First-principles data

Q: What does M06-SX give for LiSbS2 [Pnma]?
A: The strong-absorption onset (α = 10 μm⁻¹) is 3.058 eV, the power reflection coefficient at 589 nm is 24.36 %, the n(589 nm) is 2.949, the optical constant k at λ = 589 nm is 0.000, the n(193 nm) is 1.540 and the optical constant k at λ = 193 nm is 2.043.

Task: estimate the DFT-PBEsol result for Al1 Li1 Se4 Sn1 [No. 82].
Answer: strong-absorption onset (α = 10 μm⁻¹) 2.027 eV, power reflection coefficient at 589 nm 32.30 %, n(589 nm) 3.504, optical constant k at λ = 589 nm 0.647, n(193 nm) 1.999 and optical constant k at λ = 193 nm 2.009